Task: estimate the PBEsol result for diffusion of the pair of substitutional Cu and a vacancy on Ni sites along the Σ5 (310)[001] symmetric tilt grain boundary in CsCl-type NiAl (remark: not checked against measurements).
Answer: E_segr vs the same defect in bulk NiAl (<0 = bound) -0.48 eV

Q: What does r2SCAN give for diffusion of the pair of substitutional Cl and a vacancy on Ni sites along the coincidence interface of NiAl(110) with O-terminated α-quartz SiO2(0001) (matched at 15:8 surface cells, rotated by 30°, SiO2 strained by 2.9% and 0.8%) (remark: this method missed its lab check; an idealized interface)?
A: The E_segr vs the same defect in bulk NiAl (<0 = bound) is -5.92 eV.